- Cs5HBr4(100) surface [I4/mmm], 10.1 Å slab: r2SCAN meta-GGA valence band maximum below the vacuum level 3.90 eV
- SrMgSi(100) surface [Pnma], 15.5 Å slab: HSE12s valence band maximum below the vacuum level 4.38 eV
- K2HgSnSe4(100) surface [I-42m], 12.0 Å slab: LAK valence band maximum below the vacuum level 5.89 eV
- RbAlS2(110) surface [Ama2], 7.8 Å slab: r2SCAN meta-GGA valence band maximum below the vacuum level 5.52 eV
- Ga6PAs5(010) surface [Cm], 17.9 Å slab: HSE06@PBE valence band maximum below the vacuum level 5.29 eV
- YInSe3(11-20) surface [R3c], 14.1 Å slab: DFT (PBEsol) valence band maximum below the vacuum level 5.81 eV
- CsLiZrF6 [P312], (11-20) surface, 8.2 Å film: BEEF-vdW valence band maximum below the vacuum level 7.33 eV
- BeZnTe2(010) surface [Cm], 10.3 Å slab: HSE06 hybrid DFT valence band maximum below the vacuum level 5.73 eV
- BeZn3Te4(100) surface [I-42m], 8.9 Å slab: HSE06 hybrid DFT valence band maximum below the vacuum level 5.91 eV
- FrRb2TaTe4(001) surface [I-42m], 9.2 Å slab: HISS valence band maximum below the vacuum level 5.47 eV
- Fr2Pd3Te4 [Fmmm], (110) surface, 6.0 Å film: r2SCAN meta-GGA valence band maximum below the vacuum level 3.29 eV
- MgZrN2 [I41/amd], (101) surface, 12.0 Å film: DFT (PBEsol) valence band maximum below the vacuum level 4.29 eV
- Pb3CdS4(100) surface [Imm2], 4.1 Å slab: r2SCAN+rVV10 valence band maximum below the vacuum level 5.17 eV
- lithium superoxide(001) surface [Pa-3], 9.6 Å slab: r2SCAN+rVV10 valence band maximum below the vacuum level 5.11 eV
- CaYAgS3 [P21/m], (100) surface, 7.3 Å film: HISS valence band maximum below the vacuum level 5.79 eV
- Cd3Zn2S5, (100) film, about 8 Å thick ({110} on the underlying cubic axes), with Te for the outermost S: DFT-LDA valence band maximum below the vacuum level 5.05 eV